First-principles data

According to DFT (r2SCAN), monoclinic N4WZr2 (C2/m) has an enthalpy of formation of -1.32 eV atom⁻¹. According to r2SCAN+U+rVV10, triclinic Mn2O5Sn2 (P-1) has a density of 5.77 g cm⁻³ and a signed distance to the hull of all other phases (positive above) of 36 meV atom⁻¹.